Simulation summary

r2SCAN+rVV10 predicts that the band of the O-H stretch of OH bonded to Hf and Si (one mode per cell) at the reacting site before the step O-Hf(NEtMe)(OH)2* + H2O → O-Hf(OH)3* + HNEtMe (earlier: Hf(NEtMe)4 binds at O-H and loses NEtMe as HNEtMe, then H2O replaces the grafted group's NEtMe with OH, releasing HNEtMe (twice)) on α-cristobalite SiO2(101) slab bearing 4.9 single silanols (≡Si-OH) per square nanometer of surface (computational cell 1.6 nm² in area) (remark: such values missed their lab check in r2SCAN+rVV10) has a harmonic normal-mode frequency of 3711 cm-1, a Morse-estimated fundamental ν_01 of 3521 cm-1 and a harmonic frequency ω of the deuterated analog (D for H) of 2702 cm-1.